DFT results

compound  system  theory  remark  energy referenced to the wurtzite polymorph [meV per formula unit]
layered hexagonal phase of Al$_{0.75}$Sc$_{0.25}$N containing calcium at 2.08% and zirconium at 2.08% of the cation sites, constrained to stay flat  fully relaxed, single Al$_{34}$Sc$_{12}$ZrCaN$_{48}$ SQS  PBEsol  not checked against measurements  74.9
h-BN-like Al$_{0.67}$Sc$_{0.33}$N with 4.17% Lu substitution on the cation sublattice, layers constrained to be planar  fully relaxed, single Al$_{30}$Sc$_{16}$Lu$_2$N$_{48}$ SQS  LDA  not checked against measurements  34.1
rock-salt AlN with 6.25% Hf substitution and 2.08% compensating cation vacancies (both per cation site)  fully relaxed, single Al$_{44}$Hf$_3$N$_{48}$ SQS  r2SCAN+rVV10  this method missed its lab check  239.8
(Ca, V)-codoped AlN in the rocksalt structure (8.33% and 4.17% of cation sites, respectively)  fully relaxed, single Al$_{42}$Ca$_4$V$_2$N$_{48}$ SQS  PBEsol  the same calculation in r2SCAN+rVV10 missed its lab check  236.7
(Mg, Si)-codoped GaN in the rocksalt structure (4.17% and 4.17% of cation sites, respectively)  fully relaxed, single Ga$_{44}$Mg$_2$Si$_2$N$_{48}$ SQS  HSE06 on r2SCAN+rVV10 geometries  the same calculation in r2SCAN+rVV10 missed its lab check  900.8
zinc blende Al0.67Sc0.33N with Lu on 8.33% of the cation sites  stress-free, one quasi-random Al28Sc16Lu4N48 cell  LDA  not checked against measurements  131.2
zinc blende Al$_{0.75}$Sc$_{0.25}$N in which O replaces 6.25% of the anions and 2.08% of the cation sites are vacant for charge compensation  fully relaxed, single Al$_{35}$Sc$_{12}$N$_{45}$O$_3$ SQS  HSE06 on r2SCAN+rVV10 geometries  not checked against measurements  121.1
(Hf, C)-codoped zb-AlN (Hf on 8.33% of cation sites, C on 8.33% of anion sites)  fully relaxed, single Al$_{44}$Hf$_4$C$_4$N$_{44}$ SQS  r2SCAN+rVV10  not checked against measurements  75.7
zincblende Al$_{0.83}$Sc$_{0.17}$N with 4.17% Y cation substitution  fully relaxed, single Al$_{38}$Sc$_8$Y$_2$N$_{48}$ SQS  PBEsol  not checked against measurements  78.0
h-BN-like Al$_{0.67}$Sc$_{0.33}$N with 2.08% La substitution on the cation sublattice, layers constrained to be planar  fully relaxed, single Al$_{31}$Sc$_{16}$LaN$_{48}$ SQS  r2SCAN+rVV10  not checked against measurements  101.0
zinc blende GaN with Y on 33.3% of the cation sites  stress-free, one quasi-random Ga32Y16N48 cell  r2SCAN  not checked against measurements  71.7
layered hexagonal (held flat) GaN with Sc on 33.3% of the cation sites  stress-free, one quasi-random Ga32Sc16N48 cell  r2SCAN+rVV10  not checked against measurements  199.7
cubic (B1) Al$_{0.75}$Sc$_{0.25}$N with 12.5% Mg on the cation sublattice and 4.17% compensating vacancies on the N sublattice  fully relaxed, single Al$_{30}$Sc$_{12}$Mg$_6$N$_{46}$ SQS  r2SCAN+rVV10  this method missed its lab check  47.2
AlN in the sodium chloride structure with Mg occupying 2.08% of the cation positions and O occupying 2.08% of the anion positions  fully relaxed, single Al$_{47}$MgN$_{47}$O SQS  r2SCAN+rVV10  this method missed its lab check  288.7
chromium-doped AlN, rocksalt phase, doping level 41.7% of cation sites  fully relaxed, single Al$_{28}$Cr$_{20}$N$_{48}$ SQS  r2SCAN  the same calculation in r2SCAN+rVV10 missed its lab check; an electronic state is unsure; a structure has almost no gap, so the k-mesh may be too coarse; sensitive to the k-mesh or electronic state  -150.3
zinc blende GaN co-doped with 16.7% Ca and 16.7% Hf on the cation sites  fully relaxed, single Ga$_{32}$Ca$_8$Hf$_8$N$_{48}$ SQS  PBEsol  not checked against measurements  43.1
zincblende Ga$_{0.75}$Sc$_{0.25}$N with 16.7% B cation substitution  fully relaxed, single Ga$_{28}$Sc$_{12}$B$_8$N$_{48}$ SQS  r2SCAN  not checked against measurements  24.1
layered hexagonal (held flat) Ga0.75Sc0.25N with Y on 12.5% of the cation sites  stress-free, one quasi-random Ga30Sc12Y6N48 cell  r2SCAN+rVV10  not checked against measurements  188.4
zincblende Al$_{0.67}$Sc$_{0.33}$N with 16.7% B cation substitution  fully relaxed, single Al$_{24}$Sc$_{16}$B$_8$N$_{48}$ SQS  r2SCAN+rVV10  not checked against measurements  122.7
layered hexagonal phase of GaN containing magnesium at 8.33% and titanium at 8.33% of the cation sites, constrained to stay flat  fully relaxed, single Ga$_{40}$Mg$_4$Ti$_4$N$_{48}$ SQS  r2SCAN  not checked against measurements  359.5
(Zn, Ti)-codoped AlN in the rocksalt structure (8.33% and 8.33% of cation sites, respectively)  fully relaxed, single Al$_{40}$Zn$_4$Ti$_4$N$_{48}$ SQS  r2SCAN+rVV10  this method missed its lab check  268.6
zinc blende AlN co-doped with 16.7% Mg and 16.7% Si on the cation sites  fully relaxed, single Al$_{32}$Mg$_8$Si$_8$N$_{48}$ SQS  LDA  not checked against measurements  22.2
layered hexagonal phase of GaN containing lithium at 8.33% and niobium at 8.33% of the cation sites, constrained to stay flat  fully relaxed, single Ga$_{40}$Li$_4$Nb$_4$N$_{48}$ SQS  r2SCAN  not checked against measurements  271.7
rock salt Al0.67Sc0.33N with Lu on 16.7% of the cation sites  stress-free, one quasi-random Al24Sc16Lu8N48 cell  r2SCAN  the same calculation in r2SCAN+rVV10 missed its lab check  99.4